Computed values

Q: What does r²SCAN ΔSCF on HSE06 geometries give for an O atom (bonded to 2 Si at 1.63 to 1.64 Å with an angle of 140°; 4.7 Å from the defect's centre; 5.3 Å into the amorphous SiO2 from the interface) at an O vacancy (charge 0; 4.3 Å into the amorphous SiO2 from the interface) in a stack of SiO2/GaN(1-100) (remark: atoms' shifts narrowly missed their lab check; one small model of the interface)?
A: The core-level O 1s binding-energy shift (relative to the mean line inside the amorphous SiO2 without the defect) is -0.12 eV.

Task: estimate the HSE06 ΔSCF on r²SCAN geometries result for the O atom (of those within 4 Å) whose 1s level changes most at interstitial H (charge -1) in amorphous Ga-Zn-O with Ga:Zn = 1:2 (remark: not checked against measurements; a learned potential made the glass; without the cell's charged background, about 0.2 eV higher per unit of positive charge; some sites include a lasting rearrangement of the glass; most sites probably have a lower form).
Answer: core-level O 1s binding-energy shift (relative to its element's mean in the defect-free film, mean over 29 sites) -0.30 eV, core-level O 1s binding-energy shift (relative to its element's mean in the defect-free film, lowest of 29 sites) -1.29 eV, core-level O 1s binding-energy shift (relative to its element's mean in the defect-free film, highest of 29 sites) 0.62 eV, core-level O 1s binding-energy shift (relative to its element's mean in the defect-free film, mean over the 6 sites where it's bonded to 2 Ga and 1 Zn) -0.22 eV, core-level O 1s binding-energy shift (relative to its element's mean in the defect-free film, mean over the 8 sites where it's bonded to 1 Ga and 2 Zn) -0.39 eV and core-level O 1s binding-energy shift (relative to its element's mean in the defect-free film, mean over the 6 sites where it's bonded to 1 Ga and 3 Zn) -0.09 eV